Q: What does r²SCAN give for FeNi6Cu (#123)?
A: The formation energy is -0.04 eV atom⁻¹.

Q: What does PBEsol give for Mn2Ni3 (#166) (ε_biax = -3.6% in the (10-10) plane) (remark: doubtful)?
A: The density of states within about 0.2 eV of the Fermi energy is 1.591 states/eV per atom and the largest local magnetic moment (spin contribution) is 0.407 Bohr magnetons.

Q: What does HSE06 give for Mg4Au8Al3Si (#221) (remark: doubtful: it includes the strain energy of another functional's geometry)?
A: The formation energy is -0.39 eV atom⁻¹.

Q: What does PBEsol give for ScInPbCl6 (#149) (+0.5% strain applied along the [0001] axis)?
A: The E_strained − E_unstrained is 0.003 meV per atom and the σ (uniaxial, tension positive) is 0.045 GPa.

Q: What does r²SCAN give for rhombohedral LaAlO3 (R-3c) (+1.5% shear strain between [0001] and [11-20])?
A: The mean nearest-neighbor separation is 2.019 angstrom and the minimum distance from La to its nearest neighbors is 2.504 angstrom.

Task: estimate the HSE06 result for HfTiAg10 (I4/mmm) (+1% uniaxial strain along [001]).
Answer: calculated E_gap 0.00 eV

Task: estimate the PBEsol+DMFT result for Ni2Co7 (Immm).
Answer: largest persistent d-electron local moment in the paramagnet 0.953 Bohr magnetons, max. d-shell μ_inst 1.661 Bohr magnetons and mass enhancement m*/m 2.356

Task: estimate the LDA result for Cd2Al (#71).
Answer: density of states within about 0.2 eV of the Fermi energy 0.329 states/eV per atom and avg. Fermi velocity vF 12.63 10⁵ m/s

Q: What does r2SCAN+rVV10 give for CoRh (#62)?
A: The density of states within about 0.2 eV of the Fermi energy is 0.749 states/eV per atom, the spin polarization near EF is -56.38 % and the largest local magnetic moment (spin contribution) is 2.133 Bohr magnetons.

Task: estimate the LDA result for Mo2SnSe6 (#8) (ε_biax = -2.4% in the (001) plane).
Answer: density of states within about 0.2 eV of the Fermi energy 0.325 states/eV per atom

Q: What does r²SCAN give for MgCuSe2 (P-6m2)?
A: The density of states within about 0.2 eV of the Fermi energy is 0.422 states/eV per atom and the avg. Fermi velocity vF is 3.908 10⁵ m/s.

Task: estimate the LDA result for Hf4GaGeSi2 (#187).
Answer: formation energy -0.49 eV atom⁻¹

Task: estimate the HSE06 result for MgCd3Ga5 (#42).
Answer: V/N 20.0 Å³/atom

Task: estimate the MACE-MPA-0 (machine-learned potential) result for BaSr3O3 (Imm2).
Answer: V/N 29.0 Å³/atom

Q: What does MACE-MPA-0 (machine-learned potential) give for AgInTeSe (#7) (P1-type order, 50% pairs of dissimilar atoms)?
A: The Hill-averaged shear modulus GH is 11.70 GPa, the E_VRH is 31.79 GPa, the maximum phonon frequency at Γ (simulation cell) is 177.9 cm⁻¹, the energy relative to the I212121 ordering is 3.580 meV per atom, the ν_VRH is 0.359 and the speed of sound (longitudinal, polycrystalline) is 3.094 km s⁻¹.

Q: What does PBEsol give for Ta4Os2NiPdSn4 (#82) (ε_biax = +1.5% in the (001) plane) (remark: doubtful)?
A: The orientationally averaged effective hole mass (harmonic average) is 0.439 m₀.

Q: What does HSE06 give for KAgHgS2 (#12) (ε_biax = -1.5% in the (010) plane)?
A: The largest Hg–ligand distance in the first coordination shell is 2.543 angstrom and the strain component in the direction normal to (010) is 0.745 %.

Q: What does HSE06 give for Ni2In3 (#164) (under uniaxial strain of +2.4% in the [0001] direction, other dimensions fixed)?
A: The density of states within about 0.2 eV of the Fermi energy is 0.259 states/eV per atom.

Task: estimate the SevenNet-l3i5 (machine-learned potential) result for UPtGa (P-62m).
Answer: formation energy -0.64 eV atom⁻¹

Task: estimate the SCAN+rVV10 result for TaNbPd (P4/nmm) (-4.5% biaxial strain in the (001) plane).
Answer: calculated E_gap 0.00 eV

Q: What does SevenNet-0+D3(BJ) (machine-learned potential) give for La2Y3ScS9 (P3m1)?
A: The bulk modulus is 69 GPa.

Q: What does BEEF-vdW give for Zr4HfTaMo2C8 (C2/m) (-1% biaxial strain in the (001) plane)?
A: The density of states within about 0.4 eV of the Fermi energy is 0.341 states/eV per atom.

Task: estimate the WC result for FeAuSb4 (#10) (ε_biax = +3% in the (001) plane).
Answer: V/N 23.8 Å³/atom

Q: What does PBEsol+DMFT give for K2CuAuCl6 (#139)?
A: The calculated E_gap is 1.83 eV.

Q: What does r²SCAN give for MnTeS2 (#166) (ε_biax = -1% in the (0001) plane)?
A: The magnetic moment is 1.06 Bohr magnetons per atom.

Q: What does PET-OMAD-S (machine-learned potential) give for InGa4Al2N7 (#160)?
A: The V/N is 11.7 Å³/atom.

Q: What does SCAN+rVV10 give for V2SSe3 (Pmn21) (on the lattice of Sn2SSe3)?
A: The density of states within about 0.4 eV of the Fermi energy is 0.559 states/eV per atom, the spin polarization near EF is 47.46 % and the largest local magnetic moment (spin contribution) is 1.698 Bohr magnetons.

Task: estimate the r²SCAN result for Al5As4Bi (I-4).
Answer: V/N 24.4 Å³/atom

Q: What does evGW0@r2SCAN give for MgZnS2 (P3m1)?
A: The calculated lowest direct band-gap energy E_dir is 4.417 eV.

Task: estimate the r²SCAN result for SrMg2NiF8 (#10).
Answer: largest local magnetic moment (spin contribution) 1.774 Bohr magnetons

Q: What does PET-MAD-S 1.6 (machine-learned potential) give for SrCaAgMg (#11)?
A: The energy relative to the Pm ordering is -26.76 meV per atom.

Task: estimate the PET-OMAD-S (machine-learned potential) result for Sc5HfN6 (#12) (-1.5% strain applied along the [100] axis).
Answer: V/N 11.0 Å³/atom